Computed values

According to AMSET, without screening, in r²SCAN with spin-orbit coupling, MgCd<sub>2</sub>ZnSb<sub>4</sub> (P2<sub>1</sub>, #4) (temperature: 600, carriers: electrons, doping: 19) has an electron mobility at 600 K (AMSET) of 149 cm²/(V s), an AMSET-predicted Seebeck coefficient α at 600 K for 10¹⁹ cm⁻³ electron doping of -367 μV/K and an AMSET power factor at 600 K and optimal electron doping of 56.8 μW/(cm K²). According to AMSET without the carriers' screening of phonons (r²SCAN's bands fitted to HSE06's, with spin-orbit coupling), Tl2InGaTe4 (P4/nbm) (temperature: 600, bands: hse06, carriers: electrons, doping: 19) has an electron mobility at 600 K (AMSET) of 21 cm²/(V s), a μ<sub>e</sub> (AMSET, 600 K, second-best axis) of 19 cm²/(V s), a fraction of electron scattering due to polar phonons in the pure crystal at 600 K of 97 %, an inverse electron lifetime due to polar phonons in the impurity-free crystal at 600 K of 195.8 per ps, a μ<sub>e</sub> (n = 10¹⁹ cm⁻³, 600 K, AMSET) of 21 cm²/(V s) and an electron conductivity σ<sub>n</sub> at 600 K (10¹⁹ electrons/cm³, AMSET) of 33 S/cm. At the AMSET without the carriers' screening of phonons (r²SCAN's bands fitted to HSE06's, with spin-orbit coupling) level, SrPt<sub>2</sub>As<sub>2</sub> (Pbcn, #60) (temperature: 600, bands: hse06, carriers: electrons, doping: 19) shows an electron mobility at 600 K (AMSET) of 60 cm²/(V s), a μ<sub>e</sub> (AMSET, 600 K, second-best axis) of 55 cm²/(V s), a fraction of electron scattering due to polar phonons in the pure crystal at 600 K of 97 %, an inverse electron lifetime due to polar phonons in the impurity-free crystal at 600 K of 66.4 per ps, a μ<sub>e</sub> (n = 10¹⁹ cm⁻³, 600 K, AMSET) of 53 cm²/(V s) and an electron conductivity σ<sub>n</sub> at 600 K (10¹⁹ electrons/cm³, AMSET) of 85 S/cm. At the AMSET without the carriers' screening of phonons (r²SCAN's bands fitted to HSE06's, with spin-orbit coupling) level, As2Te2Se (P21/c) (temperature: 600, bands: hse06, carriers: electrons, doping: 19) shows an electron mobility at 600 K (AMSET) of 52 cm²/(V s), a μ<sub>e</sub> (AMSET, 600 K, second-best axis) of 45 cm²/(V s), a fraction of electron scattering due to polar phonons in the pure crystal at 600 K of 91 %, an inverse electron lifetime due to polar phonons in the impurity-free crystal at 600 K of 64.1 per ps, a μ<sub>e</sub> (n = 10¹⁹ cm⁻³, 600 K, AMSET) of 45 cm²/(V s) and an electron conductivity σ<sub>n</sub> at 600 K (10¹⁹ electrons/cm³, AMSET) of 71 S/cm. According to AMSET without the carriers' screening of phonons (r²SCAN's bands fitted to HSE06's, with spin-orbit coupling), CsAu (caesium auride) (Fm-3m, #225) (temperature: 600, bands: hse06, carriers: electrons, doping: 19) has an electron mobility at 600 K (AMSET) of 15 cm²/(V s), a μ<sub>e</sub> (AMSET, 600 K, second-best axis) of 15 cm²/(V s), a fraction of electron scattering due to polar phonons in the pure crystal at 600 K of 98 %, an inverse electron lifetime due to polar phonons in the impurity-free crystal at 600 K of 334.6 per ps, a μ<sub>e</sub> (n = 10¹⁹ cm⁻³, 600 K, AMSET) of 13 cm²/(V s) and an electron conductivity σ<sub>n</sub> at 600 K (10¹⁹ electrons/cm³, AMSET) of 21 S/cm. According to AMSET without the carriers' screening of phonons (r²SCAN's bands fitted to HSE06's, with spin-orbit coupling), monoclinic zinc diarsenide has an electron mobility at 600 K (AMSET) of 340 cm²/(V s), an AMSET power factor at 600 K and optimal electron doping of 18.3 μW/(cm K²), an AMSET-predicted Seebeck coefficient α at 600 K for 10¹⁹ cm⁻³ electron doping of -219 μV/K, a peak dimensionless figure of merit for electron carriers at 600 K with an assumed phonon thermal conductivity κ<sub>ph</sub> of 0.62, a μ<sub>e</sub> (AMSET, 600 K, second-best axis) of 249 cm²/(V s) and an inverse electron lifetime due to polar phonons in the impurity-free crystal at 600 K of 20.4 per ps. According to AMSET without the carriers' screening of phonons (r²SCAN's bands fitted to HSE06's, with spin-orbit coupling), MgHgAs<sub>8</sub> (P2<sub>1</sub>, #4) (temperature: 600, bands: hse06, carriers: electrons, doping: 19) has an electron mobility at 600 K (AMSET) of 100 cm²/(V s), a μ<sub>e</sub> (AMSET, 600 K, second-best axis) of 95 cm²/(V s), a fraction of electron scattering due to polar phonons in the pure crystal at 600 K of 94 %, an inverse electron lifetime due to polar phonons in the impurity-free crystal at 600 K of 60.8 per ps, a μ<sub>e</sub> (n = 10¹⁹ cm⁻³, 600 K, AMSET) of 87 cm²/(V s) and an electron conductivity σ<sub>n</sub> at 600 K (10¹⁹ electrons/cm³, AMSET) of 140 S/cm. According to AMSET without the carriers' screening of phonons (r²SCAN's bands fitted to HSE06's, with spin-orbit coupling), HgS (mercury(II) sulfide) (C2/c, #15) (temperature: 600, bands: hse06, carriers: electrons, doping: 19) has an electron mobility at 600 K (AMSET) of 11 cm²/(V s), a μ<sub>e</sub> (AMSET, 600 K, second-best axis) of 14 cm²/(V s), a fraction of electron scattering due to polar phonons in the pure crystal at 600 K of 93 %, an inverse electron lifetime due to polar phonons in the impurity-free crystal at 600 K of 332.5 per ps, a μ<sub>e</sub> (n = 10¹⁹ cm⁻³, 600 K, AMSET) of 11 cm²/(V s) and an electron conductivity σ<sub>n</sub> at 600 K (10¹⁹ electrons/cm³, AMSET) of 17 S/cm.